First-principles data

| formula | symmetry | case | functional | remark | surface energy per unit area [J/m2] |
|---|---|---|---|---|---|
| trigonal Ga2Ir2ScMg | P-3m1, No. 164 | (11-20) surface, 8.7 Å thick layer | DFT-HSE06 | doubtful: it includes the strain energy of another functional's geometry | 1.71 |
| tetragonal Pt3Mg5 | I4/mcm, No. 140 | (101) surface, 4.7 Å thick layer | N12 | doubtful: it includes the strain energy of another functional's geometry | 1.21 |
| TbNi2B2C | I4/mmm | (100) surface, 3.5 Å film | DFT-HSE06 | doubtful: it includes the strain energy of another functional's geometry | 2.21 |
| cubic InZnPd2 | Fm-3m, No. 225 | (110) surface, 4.4 Å thick layer | DFT-HSE06 | doubtful: it includes the strain energy of another functional's geometry | 1.03 |
| tetragonal Pd4RuSc5 | P4/mmm, No. 123 | (110) surface, 9.1 Å thick layer | vdW-DF-C09 | doubtful: it includes the strain energy of another functional's geometry | 1.79 |
| trigonal Co3Si2 | P-3m1, No. 164 | (0001) surface, 9.3 Å thick layer | PET-OMat-S (machine-learned potential) | - | 1.90 |
| cubic CuRuYLa | F-43m, No. 216 | (110) surface, 4.9 Å thick layer | r²SCAN+SOC | doubtful: it includes the strain energy of another functional's geometry | 0.79 |
| CoNi3 | R-3m | (11-20) surface, 3.7 Å film | MACE-MPA-0 (machine-learned potential) | - | 2.44 |
| CoSe2 | Fd-3m | (001) surface, 11.9 Å film | DFT-r2SCAN | doubtful: it includes the strain energy of another functional's geometry | 0.56 |
| hexagonal PdCrP | P-62m, No. 189 | (10-10) surface, 5.5 Å thick layer | SevenNet-0 (machine-learned potential) | - | 1.00 |
| BaAgBiS3 | P21/m | (010) surface, 8.2 Å film | DFT-HSE06 | - | 0.39 |
| LiSrZnF6 | P312 | (11-20) surface, 5.1 Å film | HSE12s | doubtful: it includes the strain energy of another functional's geometry | 0.33 |
| monoclinic lanthanum orthoantimonate | C2/c, No. 15 | (001) surface, 6.1 Å thick layer | r²SCAN+D4 | - | 1.28 |
| Au2AgAl | P4/mmm | (110) surface, 8.7 Å film | HISS | doubtful: it includes the strain energy of another functional's geometry | 0.96 |
| tetragonal ZnCuTi4 | P4/mmm, No. 123 | (110) surface, 8.2 Å thick layer | optPBE-vdW | doubtful: it includes the strain energy of another functional's geometry | 2.00 |
| Al2SiSe | I-42d | (110) surface, 6.0 Å film | DFT-r2SCAN | - | 0.84 |
| triclinic Al4Zn4Ag3 | P-1, No. 2 | (100) surface, 9.4 Å thick layer | DFT-PBEsol | - | 1.12 |
| monoclinic Zn3Ni2Hf2 | C2/m, No. 12 | (100) surface, 8.2 Å thick layer | DFT (LDA) | doubtful: it includes the strain energy of another functional's geometry | 2.21 |
| ZrIrCoZn | F-43m | (110) surface, 8.7 Å film | DFT-HSE06 | doubtful: it includes the strain energy of another functional's geometry | 2.33 |
| PdTeSe | P21/m | (010) surface, 9.8 Å film | DFT-r2SCAN | - | 0.68 |
| tetragonal Bi4PdRh | P4/mmm, No. 123 | (101) surface, 3.9 Å thick layer | HSE12s | doubtful: it includes the strain energy of another functional's geometry | 0.45 |
| orthorhombic TiWHf2O8 | Imm2, No. 44 | (100) surface, 10.0 Å thick layer | PET-OMat-S (machine-learned potential) | - | 1.05 |
| Sr2La4Sn3O2 | I4/mmm | (101) surface, 14.5 Å film | DFT-PBEsol | - | 0.77 |
| tetragonal Al2Cu4Ag | I4/mmm, No. 139 | (100) surface, 7.5 Å thick layer | PET-OMat-S (machine-learned potential) | - | 1.49 |